When NaCuIn2I8 in P3m1 (1 + 1 superlattice) is calculated with r²SCAN+D3(BJ), the total magnetic moment per atom is 0.00 μB per atom.
When a sheet of Cr2S2Se (two layers, parallel, S over a deeper S) is calculated with LDA, the total magnetic moment per atom is 0.80 μB per atom.
When V2TaNbO8 in P-4m2 (superlattice, 1/1 stacking) is calculated with PBEsol, the total magnetic moment per atom is 0.32 μB per atom.
When manganese(II) sulfate (MnSO4) in Cmcm is calculated with LDA+U, the total magnetic moment per atom is 0.83 μB per atom.
Measurements on BiFeO3 (perovskite) find a saturation moment per atom of 0.01 μB (in a saturating field, 5 K, weak ferromagnetism of canted antiferromagnet, epitaxial film, SQUID magnetometry). When rhombohedral BFO in R3c is calculated with PBE (remark: not the ground state), the total magnetic moment per atom is 0.80 μB per atom.
We ran PBE on CoCuAl2 in P4/mmm and found that its total magnetic moment per atom is 0.11 μB per atom.
When CdMnS2 in P3m1 is calculated with PBE, the total magnetic moment per atom is 1.25 μB per atom.
When MnCoP4 in P2/m is calculated with LDA, the total magnetic moment per atom is 0.05 μB per atom.